Computed values

At the r2SCAN meta-GGA level, the neutral Pd vacancy (VPd) (site 4 of 5) in MgMnPd14 (#123) (32 atoms/cell) shows a mean outward shift of the defect site's first shell of neighbours of -0.045 Å and a largest shift of a host atom of 0.077 Å.